First-principles data

gaseous PH2(NiPr2), name: (diisopropylamino)phosphine
functional: ωB97M-V without VV10//ωB97X-D3(BJ)
remark: not checked against measurements
mean static electronic polarizability: 16.4 Å³

gaseous SbCl3(SMe2), name: trichloro(dimethyl sulfide)antimony
functional: ωB97M-V without VV10//ωB97X-D3(BJ)
remark: not checked against measurements
mean static electronic polarizability: 20.4 Å³